Calculated properties

CN2Ta3 (space group Amm2, #38), (010)-oriented surface, film thickness 4.6 Å | PET-OMAD-S (machine-learned potential) | surface energy 3.10 J/m²
TaW2 (space group Fmmm), (001) surface, 13.6 Å film | PW91 (remark: doubtful: it includes the strain energy of another functional's geometry) | surface energy 3.29 J/m²
AgCa (space group Cmcm, #63), (001)-oriented surface, film thickness 18.3 Å | DFT-PBEsol | surface energy 0.76 J/m²
O3SiZn (space group C2/m, #12), (100)-oriented surface, film thickness 17.8 Å | DFT (LDA) | surface energy 2.04 J/m²